{"formula": "a-Si3N4 with an areal density of 4.3 per nm² for NH2 and 4.3 per nm² for NH", "case": "RuO4 adsorbed on a full inhibitor layer of benzotriazole (bound by benzotriazole + NH2* → C6H4N3* + NH3; 3.4 per nm²), less one molecule per cell,, surface cell area 1.16 nm²", "xc": "transition-state theory on HSE06-D3(BJ)//r²SCAN+rVV10", "remark": "not checked against measurements; one patch of a glass that a learned potential made; the slab has a lower form; with estimated vibrations", "k_B T² d ln k_des/dT for molecular desorption at 250 °C [eV]": 0.57, "log10 of the molecular desorption rate constant in s⁻¹ at 150 °C": 8.6, "log10 of the molecular desorption rate constant in s⁻¹ at 250 °C": 10.0, "log10 of the molecular desorption rate constant in s⁻¹ at 350 °C": 10.8}